| compound | case | method | remark | Ni-O distance in the transition state (breaking bond) [Å] | magnitude of the transition state's imaginary frequency (rigid slab) [cm-1] | net Bader charge on the adsorbate in the transition state [e] | zero-point correction to the forward barrier [eV] |
|---|---|---|---|---|---|---|---|
| reaction Ni(dmap)2* → Ni(dmap)* + dmap* on Ni/Si-terminated NiSi(111) precovered with 1.3 dmap per nm² | 1.54 nm² cell, dmap: 1-dimethylamino-2-propoxide | rev-vdW-DF2 | an earlier saddle may be higher | 2.76 | 71 | -1.78 | 0.01 |